Computed values

r2SCAN+SOC run on orthorhombic CsLi2P [Pmmn, no. 59] finished: spin-orbit-induced spin splitting in the valence band = 0.00 meV, valence-band spin-splitting coefficient α = 0.00 eV Å, CB spin splitting = 0.00 meV, SOC-induced spin-splitting parameter α (conduction band) = 0.00 eV Å
r2SCAN+SOC run on triclinic C7H12N12O4S [P-1, no. 2] finished: spin-orbit-induced spin splitting in the valence band = 0.00 meV, valence-band spin-splitting coefficient α = 0.00 eV Å, CB spin splitting = 0.00 meV, SOC-induced spin-splitting parameter α (conduction band) = 0.00 eV Å
r2SCAN+SOC run on monoclinic Br6PaTl [C2/m, no. 12] finished: spin-orbit-induced spin splitting in the valence band = 0.00 meV, valence-band spin-splitting coefficient α = 0.00 eV Å, CB spin splitting = 0.00 meV, SOC-induced spin-splitting parameter α (conduction band) = 0.00 eV Å
r2SCAN+SOC run on triclinic H3SiTe [P-1, no. 2] finished: spin-orbit-induced spin splitting in the valence band = 0.00 meV, valence-band spin-splitting coefficient α = 0.00 eV Å, CB spin splitting = 0.00 meV, SOC-induced spin-splitting parameter α (conduction band) = 0.00 eV Å
r2SCAN+SOC run on monoclinic Rb2S6Sr2U [C2/m, no. 12] finished: spin-orbit-induced spin splitting in the valence band = 0.00 meV, valence-band spin-splitting coefficient α = 0.00 eV Å, CB spin splitting = 0.00 meV, SOC-induced spin-splitting parameter α (conduction band) = 0.00 eV Å
r2SCAN+SOC run on C15H8Cl5NO [P-1] finished: spin-orbit-induced spin splitting in the valence band = 0.00 meV, valence-band spin-splitting coefficient α = 0.00 eV Å, CB spin splitting = 0.00 meV, SOC-induced spin-splitting parameter α (conduction band) = 0.00 eV Å
r2SCAN+SOC run on monoclinic silicon pyrophosphate [P2_1/c, no. 14] finished: spin-orbit-induced spin splitting in the valence band = 0.00 meV, valence-band spin-splitting coefficient α = 0.00 eV Å, CB spin splitting = 0.00 meV, SOC-induced spin-splitting parameter α (conduction band) = 0.00 eV Å
r2SCAN+SOC run on rhombohedral K3La3S8Ti [R-3m, no. 166] finished: spin-orbit-induced spin splitting in the valence band = 0.00 meV, valence-band spin-splitting coefficient α = 0.00 eV Å, CB spin splitting = 0.00 meV, SOC-induced spin-splitting parameter α (conduction band) = 0.00 eV Å